At the PBEsol level, V3WRh8 in C2/m (remark: doubtful: it relaxed to a cell whose proportions differ from the given one's by over 8%) shows a density of states N(E) averaged over approximately EF ± 0.4 eV of 1.061 states/eV per atom, a G_Hill of 116.7 GPa, a VRH Young's modulus of 305.8 GPa, a frequency of the highest optical mode at Γ in the computed cell of 297.5 cm-1, a mixing enthalpy with respect to I4/mmm WRh2 and I4/mmm VRh2 of 1.217 meV atom⁻¹ and a Voigt-Reuss-Hill Poisson ratio ν_VRH of 0.310.

At the LDA level, a substitutional copper impurity at the zinc site (next to 1 S and 3 Se) in MgZnSSe in Cm (1 of 8 replaced) (remark: doubtful: it includes the strain energy of another functional's geometry) shows a substitution energy E_sub of 1.82 eV.

According to rVV10, As substituting for Se (site 6 of 7) in W3MoSSe7 in Pm (1 in 14) has a calculated maximum bandgap in the neighbourhood of the Fermi energy of 0.792 eV and a calculated E_LUMO − E_HOMO of 0.000 eV.

According to HSE06, a (11-20)-oriented AgCu3Ni2Sn2 surface in R-3m (6.4-Å-thick slab) has a calculated bandgap of 0.00 eV.

At the CAM-B3LYP level, Mg4Ac8Ni4O23N in P4mm shows a calculated maximum bandgap in the neighbourhood of the Fermi energy of 1.997 eV and a largest local magnetic moment (spin contribution) of 0.753 Bohr magnetons.

According to HSE06, the (11-20) surface of Ba2NiZn in R3m (8.7 Å film) has a density of states N(E) averaged over approximately EF ± 0.2 eV of 0.531 states/eV per atom.

At the MACE-MPA-0 (machine-learned potential) level, a neutral oxygen interstitial in ScZn2SbO6 in R3 (40-atom simulation cell, with respect to the elemental phases) shows a ΔEf of 1.82 eV.

According to HSE06, a (001)-oriented PdAg2 surface in Pnma (9.1-Å-thick slab) (remark: doubtful: it includes the strain energy of another functional's geometry) has a surface formation energy of 0.97 J/m^2.

At the HSEsol level, a (001)-oriented film of manganese disilicide (thickness ≈ 15 Å, Sn substituted for the outermost Si) shows a calculated bandgap of 0.00 eV.

According to r2SCAN, a substitutional bromine impurity at the tellurium site (6-fold site) in Nb3Te4 in P63/m (1 of 16 replaced) has an a of 10.84 Å, a unit-cell parameter c of 3.648 Å, a ⟨dNN⟩ (dopant site, 6-fold coordination) of 2.998 Å and a volume change per atom of 0.198 %.

According to LDA, a substitutional sulfur impurity at the tellurium site (next to 4 Ag and 2 Bi) in Ag3BiTe4 in C2/m (1 of 12 replaced) has a density of states N(E) averaged over approximately EF ± 0.4 eV of 0.425 states/eV per atom.

According to r2SCAN, a substitutional lutetium impurity at the hafnium site in dihafnium silicide in I4/mcm (1 of 16 replaced) has a substitution energy E_sub of 0.69 eV.

At the vdW-DF3-opt1 level, a neutral vacancy on the oxygen sublattice (site 1 of 5) in Zr2O in P312 (cell size N_atoms = 36) shows a density of states N(E) averaged over approximately EF ± 0.4 eV of 0.473 states/eV per atom.

At the WC level, a neutral Te vacancy (site 1 of 3) in Cd4STe3 in R3m (32-atom cell, from the pure elements) (remark: doubtful: it includes the strain energy of another functional's geometry) shows a ΔEf of 2.95 eV.

At the vdW-DF3-opt1 level, a (100)-oriented LaRhPdIn2 surface in P4/nmm (4.5-Å-thick slab) shows a density of states N(E) averaged over approximately EF ± 0.2 eV of 0.576 states/eV per atom.

At the HSE06 level, hexagonal Sb2Te shows a density of states N(E) averaged over approximately EF ± 0.4 eV of 0.124 states/eV per atom.

According to MS-B86bl, a (100)-oriented La2Rh2In surface in P4/mbm (11.4-Å-thick slab) (remark: doubtful: it includes the strain energy of another functional's geometry) has a surface formation energy of 0.99 J/m^2.

At the r2SCAN level, a (001) film of Al (about 12 Å thick) shows an electron work function of 4.32 eV.

According to PBEsol, a neutral vacancy on the scandium sublattice (site 2 of 2) in Sc2Ru4GaAl in P4/mmm (cell size N_atoms = 32) has a density of states N(E) averaged over approximately EF ± 0.4 eV of 0.814 states/eV per atom.

According to r2SCAN, Sn substituting for Se in PbSe2 in I4/mcm (25% Sn) has an a of 6.531 Å, a unit-cell parameter c of 7.977 Å, an average distance from the dopant atom to the nearest neighboring atom of 2.580 Å and a volume change per atom of 3.667 %.

At the r2SCAN level, a substitutional cadmium impurity at the copper site in SrCu2O2 in I41/amd (12.5% Cd doping) (remark: doubtful: the cells may differ in a second way, such as a distortion that only some of them made, so their differences needn't come from the stated change) shows a ⟨dNN⟩ (dopant site, 2-fold coordination) of 2.276 Å.

According to r2SCAN, a substitutional rubidium impurity at the barium site in Ba2Ir3O9 in I23 (1 of 4 replaced) has an a of 9.491 Å, a ⟨dNN⟩ (dopant site, 9-fold coordination) of 2.905 Å and a volume change per atom of 0.404 %.

At the HSE12s level, Ga6N2As3Sb in Pmm2 shows a density of states N(E) averaged over approximately EF ± 0.4 eV of 0.051 states/eV per atom.

According to r2SCAN, a (001)-oriented scheelite-type scandium orthovanadate surface in I41/a (13.2-Å-thick slab) has an E_vac − E_VBM of 8.11 eV.

According to r2SCAN+SOC, a substitutional aluminum impurity at the gallium site in YPd5Ga in P4/mmm (1 of 4 replaced) has a substitution energy E_sub of -0.38 eV.

According to HSE06, the (101) surface of Zr2N2O in I4/mmm (11.3 Å film) has a conduction band minimum below the vacuum level of 2.41 eV.

At the r2SCAN level, RbMgIrCl6 in P312 (remark: doubtful) shows an orientationally averaged effective hole mass (harmonic average) of 3.565 m_e.

At the r2SCAN level, a substitutional tin impurity at the aluminum site (site 2 of 3) in Y2AgAl8 in Cmmm (1 of 24 replaced) shows an a of 6.150 Å, a lattice constant b of 6.155 Å, a unit-cell parameter c of 11.21 Å, a ⟨dNN⟩ (dopant site, 12-fold coordination) of 3.114 Å and a volume change per atom of 1.540 %.

According to PBEsol, a neutral nitrogen interstitial in Zr3N2 in R-3c (cell size N_atoms = 30) has a density of states N(E) averaged over approximately EF ± 0.4 eV of 0.406 states/eV per atom.

At the PBEsol level, a neutral Sn vacancy (site 3 of 3) in La2Ag3CuSn4 in P-4m2 (30-atom cell, from the pure elements) shows a ΔEf of 1.53 eV.

At the r2SCAN level, a substitutional silicon impurity at the arsenic site in Ta4InC2As in P-6m2 (1 of 4 replaced) shows a density of states N(E) averaged over approximately EF ± 0.4 eV of 0.369 states/eV per atom.

At the r2SCAN level, Sc4Rh2PdZn in R-3m shows a density of states N(E) averaged over approximately EF ± 0.4 eV of 0.554 states/eV per atom.